* SrPa2O6 (strontium protactinium oxide) (space group Immm): r²SCAN net magnetic moment μ 0.00 μB per atom
* Ti2Os4SnSi (space group P4/mmm): r²SCAN net magnetic moment μ 0.00 μB per atom
* CoTeO3 (space group R-3): r2SCAN+U+rVV10 net magnetic moment μ 0.00 μB per atom
* Zr5Mo11TcSbO48 (space group Cm): r2SCAN+rVV10 net magnetic moment μ 0.00 μB per atom
* Sr2MgCdAs2Se (space group P2/m): r²SCAN net magnetic moment μ 0.00 μB per atom
* CuZn2InO4 (copper zinc indium oxide) (space group P-3m1): r²SCAN net magnetic moment μ 0.00 μB per atom
* ordered In0.5Al0.5P (space group P4_12_12): r2SCAN+rVV10 net magnetic moment μ 0.00 μB per atom
* RbHf7N8 (space group P-3m1): r²SCAN net magnetic moment μ 0.00 μB per atom
* Cu3O4 (space group P4/mnc): r2SCAN+U net magnetic moment μ 0.00 μB per atom
* SnGe6Si (space group I-4): r2SCAN+rVV10 net magnetic moment μ 0.00 μB per atom
* ordered Ga0.5Al0.5Te (space group Cm): optB86b-vdW net magnetic moment μ 0.00 μB per atom
* ordered GaSb0.2As0.8 (space group Cmc2_1): r²SCAN net magnetic moment μ 0.00 μB per atom
* Sc4Zr5C8 (scandium zirconium carbide) (space group P-3m1): r²SCAN net magnetic moment μ 0.00 μB per atom
* Dy2O3 (dysprosium oxide) (space group P-3m1): r2SCAN+rVV10 (remark: 4f moments left out) net magnetic moment μ 0.00 μB per atom
* Sr4Al2Ge2S3 (space group P-3m1): r2SCAN+rVV10 net magnetic moment μ 0.00 μB per atom
* Er2RhSi3 (erbium rhodium silicide) (space group Fddd): r²SCAN (remark: 4f moments left out) net magnetic moment μ 0.00 μB per atom
* Sr3TaAs3O (space group Pnma): r2SCAN+rVV10 net magnetic moment μ 0.00 μB per atom
* BaLaRhTiO6 (space group P21/m): r²SCAN net magnetic moment μ 0.00 μB per atom
* SrCa2B12O21 (space group Pm): r²SCAN net magnetic moment μ 0.00 μB per atom
* intermetallic Zr12Co15Al32 (space group P4/mmm): GGA-PBEsol net magnetic moment μ 0.00 μB per atom
* Mg2Pt2W3MoS16 (space group Cmm2): r2SCAN+rVV10 net magnetic moment μ 0.00 μB per atom
* NaHf2N3 (sodium hafnium nitride) (space group P-3m1): r²SCAN net magnetic moment μ 0.00 μB per atom
* Sn(CN2)2 (space group Pbcn): r²SCAN net magnetic moment μ 0.00 μB per atom
* La5Se2S5 (space group C2/m): GGA-PBEsol net magnetic moment μ 0.00 μB per atom